DFT results

We ran LDA on H in W with 1000 ppm Ru at 300 °C and found that its trap binding energy Eb is 0.354 eV, its log₁₀[D_app/(m² s⁻¹)] is -8.844, its log10 of the apparent Sieverts constant in mol m⁻³ Pa^(−1/2) is -5.90 and its log10 of the permeability in mol m⁻¹ s⁻¹ Pa^(−1/2) is -14.74.